Calculated properties

formula; space group; system; method; remark; energy relative to the pyrite structure [meV/atom]
1T-PdSe2; -; -; GGA-PBEsol; doubtful: it includes the strain energy of another functional's geometry; -32.34
MnS2; Pnnm; -; LDA; "not the ground state; doubtful: it includes the strain energy of another functional's geometry"; -95.42
pyrite-type RuS2; Pa-3; starting from the P1 structure; r²SCAN+D3(BJ); -; 0.000
iridium telluride (IrTe2); C2/m; -; LDA; doubtful: it includes the strain energy of another functional's geometry; -43.27
platinum arsenide (PtAs2); P-3m1; initial space group P31m; MACE-MPA-0 (machine-learned potential); doubtful: it includes the strain energy of another functional's geometry; 360.3
zinc selenide (ZnSe2); P6_3/mmc; -; LDA (VWN); doubtful: it includes the strain energy of another functional's geometry; 278.5
ruthenium selenide (RuSe2); P-3m1; -; LDA (VWN); doubtful: it includes the strain energy of another functional's geometry; 331.9